hexagonal cadmium telluride, (101̄0) surface plane, 11.9 Å thick layer / LDA / electron affinity 4.3 eV; vs measured: CdTe (zinc blende, F-43m): electron affinity 4.28 eV (300 K)